Computed values

crystal; symmetry; method; remark; result
chalcopyrite BeSnAs2; -; DFT (r2SCAN); signs depend on the cell's orientation; "linear electro-optic coefficient r63 -1.37 pm/V; linear electro-optic coefficient r41 -0.81 pm/V"
trigonal AlSiCN; P3m1; DFT (r2SCAN); signs depend on the cell's orientation; "linear electro-optic coefficient r33 -1.39 pm/V; linear electro-optic coefficient r22 0.50 pm/V; linear electro-optic coefficient r13 0.31 pm/V; linear electro-optic coefficient r51 0.13 pm/V"
orthorhombic Rb2Al2Si3O10; Fdd2; DFT (r2SCAN); signs depend on the cell's orientation; "linear electro-optic coefficient r33 1.60 pm/V; linear electro-optic coefficient r13 0.70 pm/V; linear electro-optic coefficient r23 -0.60 pm/V; linear electro-optic coefficient r51 0.41 pm/V; linear electro-optic coefficient r42 0.05 pm/V"
triclinic MgGaAlTe2Se2; P1; r²SCAN and r²SCAN+rVV10; signs depend on the cell's orientation; "linear electro-optic coefficient r23 1.13 pm/V; linear electro-optic coefficient r42 0.85 pm/V; linear electro-optic coefficient r21 0.72 pm/V; linear electro-optic coefficient r33 0.54 pm/V; linear electro-optic coefficient r13 -0.51 pm/V; linear electro-optic coefficient r11 -0.41 pm/V"
SeS; C2; r²SCAN and r²SCAN+rVV10; signs depend on the cell's orientation; "linear electro-optic coefficient r61 4.22 pm/V; linear electro-optic coefficient r12 4.01 pm/V; linear electro-optic coefficient r63 3.36 pm/V; linear electro-optic coefficient r41 2.49 pm/V; linear electro-optic coefficient r22 1.94 pm/V; linear electro-optic coefficient r52 1.65 pm/V"
gamma-potassium nitrate; -; DFT (r2SCAN); signs depend on the cell's orientation; "linear electro-optic coefficient r22 -1.66 pm/V; linear electro-optic coefficient r13 0.46 pm/V; linear electro-optic coefficient r33 0.46 pm/V; linear electro-optic coefficient r51 -0.33 pm/V"
Ca2LaSbO6; Pc; DFT (r2SCAN); signs depend on the cell's orientation; "linear electro-optic coefficient r62 0.83 pm/V; linear electro-optic coefficient r53 0.46 pm/V; linear electro-optic coefficient r33 -0.41 pm/V; linear electro-optic coefficient r21 0.12 pm/V"
tetragonal silicon disulfide; I-42d; DFT (r2SCAN); signs depend on the cell's orientation; "linear electro-optic coefficient r41 -2.44 pm/V; linear electro-optic coefficient r63 -2.38 pm/V"
AgAlTeS; Cc; r²SCAN and r²SCAN+rVV10; signs depend on the cell's orientation; "linear electro-optic coefficient r11 0.97 pm/V; linear electro-optic coefficient r62 0.50 pm/V; linear electro-optic coefficient r21 0.23 pm/V; linear electro-optic coefficient r33 -0.13 pm/V"
niocalite Ca7NbSi4O17F; -; DFT (r2SCAN); signs depend on the cell's orientation; "linear electro-optic coefficient r33 0.11 pm/V; linear electro-optic coefficient r13 0.09 pm/V; linear electro-optic coefficient r42 -0.03 pm/V; linear electro-optic coefficient r62 0.01 pm/V"
tetragonal Ba2ZnSe2F2; P-4m2; DFT (r2SCAN); signs depend on the cell's orientation; "linear electro-optic coefficient r13 -1.75 pm/V; linear electro-optic coefficient r51 -0.70 pm/V"
chalcopyrite cadmium silicon arsenide; I-42d; DFT (r2SCAN); signs depend on the cell's orientation; "linear electro-optic coefficient r63 -3.88 pm/V; linear electro-optic coefficient r41 -3.61 pm/V"
tetragonal Hf3TiO8; I-42m; DFT (r2SCAN); signs depend on the cell's orientation; "linear electro-optic coefficient r41 -1.16 pm/V; linear electro-optic coefficient r63 0.60 pm/V"
triclinic GaPSe2S2; P1; r²SCAN and r²SCAN+rVV10; signs depend on the cell's orientation; "linear electro-optic coefficient r41 -4.83 pm/V; linear electro-optic coefficient r52 -4.76 pm/V; linear electro-optic coefficient r63 -4.09 pm/V; linear electro-optic coefficient r51 2.58 pm/V; linear electro-optic coefficient r13 2.41 pm/V; linear electro-optic coefficient r11 -2.41 pm/V"
triclinic Sb6O5F8; P1; r²SCAN and r²SCAN+rVV10; signs depend on the cell's orientation; "linear electro-optic coefficient r22 0.17 pm/V; linear electro-optic coefficient r32 -0.16 pm/V; linear electro-optic coefficient r41 0.12 pm/V; linear electro-optic coefficient r12 -0.10 pm/V; linear electro-optic coefficient r43 -0.10 pm/V; linear electro-optic coefficient r52 -0.09 pm/V"
hexagonal molybdenum dinitride (MoN2); P-6m2; DFT (r2SCAN); signs depend on the cell's orientation; linear electro-optic coefficient r22 0.59 pm/V